{"formula": "La16CdNi7Ir8O48", "sg": "P-1", "xc": "r2SCAN+U", "shear modulus μ [GPa]": 51, "Young's modulus (Y) [GPa]": 139}
{"formula": "triclinic CaRuO4", "sg": "P-1", "xc": "r2SCAN", "cell volume per atom [Å³/atom]": 12.8}
{"formula": "Zn32O15Se16S", "sg": "I-4", "xc": "r2SCANh", "net magnetic moment μ [Bohr magnetons per atom]": 0.00}
{"formula": "triclinic Lu24Cu7VO48", "sg": "P1", "xc": "r2SCAN+U", "bulk modulus B [GPa]": 161}
{"formula": "(321) cubic Nb6OsAl surface", "sg": "Pm-3", "xc": "r2SCAN", "surface energy [J/m²]": 2.74}
{"formula": "sulvanite-type copper niobium sulfide", "case": "neutral S vacancy defect (Vac_S)", "xc": "B3LYP", "vacancy-induced Δμ_tot [μ_B]": 0.00}
{"formula": "chalcopyrite copper gallium ditelluride", "xc": "HSE06+D3", "cell volume per atom [Å³/atom]": 26.2}
{"formula": "tetragonal Be16OTe8S7", "sg": "I-4", "xc": "r2SCANh", "formation enthalpy [eV/atom]": -0.84}
{"formula": "Y2SbSe", "sg": "R-3m", "xc": "r2SCAN+rVV10", "net magnetic moment μ [Bohr magnetons per atom]": 0.00}
{"formula": "tetragonal Zn2GeSe4", "sg": "I-4", "case": "neutral Se vacancy defect (Vac_Se), Se-rich", "xc": "HSE06", "defect formation enthalpy ΔHf [eV]": 2.06}
{"formula": "CaTiSe2", "sg": "R-3m", "xc": "r2SCAN", "cell volume per atom [Å³/atom]": 22.4}
{"formula": "orthorhombic Pb3O4 (trilead tetraoxide)", "sg": "Pbam", "xc": "HSE06", "net magnetic moment μ [Bohr magnetons per atom]": 0.00}
{"formula": "(111) C15 CaPt2 surface", "xc": "PBEsol", "surface energy [J/m²]": 1.49}
{"formula": "hexagonal BaSnSi3O9", "sg": "P-6c2", "xc": "r2SCAN", "ion-clamped dielectric constant (r²SCAN)": 2.75}
{"formula": "orthorhombic TeF4 (tellurium(IV) fluoride)", "sg": "P2_12_12_1", "xc": "r2SCAN", "bulk modulus B [GPa]": 9}
{"formula": "CaZn2F6", "sg": "Pbcn", "xc": "HSE06", "calculated minimum vertical gap between the valence and conduction bands [eV]": 7.00}